First-principles data

PBEsol run on baddeleyite-type HfO2, Cr interstitial, ground-state configuration along the migration path (remark: a rival form or path lies close; the supercell may bias an open shell's anisotropy; not checked against measurements) finished: minimum principal component of the elastic dipole tensor, charge state +3, Fermi level at the valence band maximum (positive for expansion) = -4.6 eV, median eigenvalue of Pij for q = +3 and EF = Ev (positive = lattice expansion) = 9.8 eV, highest elastic dipole principal value for the defect with charge +3, Fermi level at the top of the valence band (expansion positive) = 19.3 eV
HSE06 run on 4H-SiC (No. 186), H interstitial, ground-state structure at each charge state q (remark: not checked against measurements) finished: minimum principal component of the elastic dipole tensor, charge state -1, Fermi level at the valence band maximum (positive for expansion) = 2.2 eV, median eigenvalue of Pij for q = -1 and EF = Ev (positive = lattice expansion) = 2.2 eV, highest elastic dipole principal value for the defect with charge -1, Fermi level at the top of the valence band (expansion positive) = 7.0 eV
r²SCAN run on GaN, N-site P adjacent to the Ga vacancy, ground-state structure at each charge state q (remark: not checked against measurements) finished: minimum principal component of the elastic dipole tensor, charge state -3, Fermi level at the valence band maximum (positive for expansion) = 9.2 eV, median eigenvalue of Pij for q = -3 and EF = Ev (positive = lattice expansion) = 12.3 eV, highest elastic dipole principal value for the defect with charge -3, Fermi level at the top of the valence band (expansion positive) = 21.7 eV
r²SCAN run on diamond cubic Si (Fd-3m), interstitial H next to interstitial N, in its lowest form at each charge finished: algebraically smallest eigenvalue of Pij, the elastic dipole tensor, in the 0 charge state (positive if the crystal expands) = 2.6 eV, intermediate principal elastic dipole component, charge 0 (sign convention: positive = expansive) = 2.9 eV, highest principal component of the elastic dipole tensor, P_max (charge state 0, positive for expansion of the host) = 19.7 eV
PBEsol run on monoclinic ZrO2 (No. 14), O-site Cl adjacent to the O vacancy, ground-state configuration along the migration path (remark: a rival form or path lies close; not checked against measurements) finished: minimum principal component of the elastic dipole tensor, charge state +3, Fermi level at the valence band maximum (positive for expansion) = 5.0 eV, median eigenvalue of Pij for q = +3 and EF = Ev (positive = lattice expansion) = 10.1 eV, highest elastic dipole principal value for the defect with charge +3, Fermi level at the top of the valence band (expansion positive) = 16.3 eV
HSE06 run on AlN, Cr interstitial, ground-state configuration along the migration path (remark: the supercell may bias an open shell's anisotropy; not checked against measurements) finished: algebraically smallest eigenvalue of Pij, the elastic dipole tensor, in the 0 charge state (positive if the crystal expands) = 3.3 eV, intermediate principal elastic dipole component, charge 0 (sign convention: positive = expansive) = 14.5 eV, highest principal component of the elastic dipole tensor, P_max (charge state 0, positive for expansion of the host) = 14.5 eV
HSE06 run on α-Al2O3 (No. 167), Al-site Bi, ground-state structure at each charge state q (remark: not checked against measurements) finished: algebraically smallest eigenvalue of Pij, the elastic dipole tensor, in the 0 charge state (positive if the crystal expands) = 18.3 eV, intermediate principal elastic dipole component, charge 0 (sign convention: positive = expansive) = 31.8 eV, highest principal component of the elastic dipole tensor, P_max (charge state 0, positive for expansion of the host) = 31.8 eV
r²SCAN run on beta-Ga2O3, Ga-site Sb, ground-state structure at each charge state q (remark: not checked against measurements) finished: minimum principal component of the elastic dipole tensor, charge state +2, Fermi level at the valence band maximum (positive for expansion) = 4.0 eV, median eigenvalue of Pij for q = +2 and EF = Ev (positive = lattice expansion) = 7.7 eV, highest elastic dipole principal value for the defect with charge +2, Fermi level at the top of the valence band (expansion positive) = 7.9 eV
HSEsol run on low quartz (SiO2), Si-site Mg, ground-state structure at each charge state q (remark: not checked against measurements) finished: minimum principal component of the elastic dipole tensor, charge state -2, Fermi level at the valence band maximum (positive for expansion) = 0.3 eV, median eigenvalue of Pij for q = -2 and EF = Ev (positive = lattice expansion) = 0.9 eV, highest elastic dipole principal value for the defect with charge -2, Fermi level at the top of the valence band (expansion positive) = 7.4 eV